DFT results

| Compound | Symmetry | System | Theory | Remark | Result |
|---|---|---|---|---|---|
| LaNiGe | #194 | neutral nickel-site vacancy (V_Ni), pure-element reservoirs, 24-atom supercell | OFR2 | doubtful: it includes the strain energy of another functional's geometry | energy of formation 0.94 eV |
| CaLa4Te5 | #139 | neutral lanthanum on the tellurium site (La_Te) (next to 4 Ca and 2 La), 50-atom supercell | DFT (LDA) | - | electronic DOS in a window of about ±0.4 eV centered on the Fermi energy 0.568 states/eV per atom |
| L12 CoPt3 | - | beryllium replacing cobalt (Be_Co), 1 in every 8 substituted | HSEsol | doubtful | total spin magnetic moment of the cell 21.3 Bohr magnetons |
| TaCuZn2 | #99 | - | rev-vdW-DF2 | - | electronic DOS in a window of about ±0.2 eV centered on the Fermi energy 0.408 states/eV per atom; mean carrier speed at the Fermi energy 6.385 10⁵ m/s |
| MoNi5 | P-62m | (10-10) surface, 11.3 Å film | DFT (LDA) | - | electronic DOS in a window of about ±0.2 eV centered on the Fermi energy 1.186 states/eV per atom |
| Ta5Ga2C3 | R-3m | - | DFT (LDA) | - | electronic DOS in a window of about ±0.4 eV centered on the Fermi energy 0.286 states/eV per atom |
| Cu8Al3 | C2/m | (100) surface, 11.9 Å film | DFT-r2SCAN | - | mean NN distance 2.514 angstrom; slab thickness between the outermost nuclei 11.23 angstrom; smallest interatomic separation 2.426 angstrom |
| PbRu2ZrO6 | #146 | silver replacing lead (Ag_Pb), 1 in every 4 substituted | MACE-MPA-0 (machine-learned potential) | - | substitutional energy 1.03 eV |